Simulation summary

r²SCAN+rVV10 run on BuOH adsorbed on bare Ru(0001), molecular adsorbate, areal density 0.99 nm⁻² finished: closest bonding distance of adsorbate O to surface Ru = 2.24 angstrom, largest change in d(C–O) from the free to the adsorbed molecule = 0.023 angstrom, largest change in d(C–H) from the free to the adsorbed molecule = 0.020 angstrom, largest change in d(O–H) from the free to the adsorbed molecule = 0.010 angstrom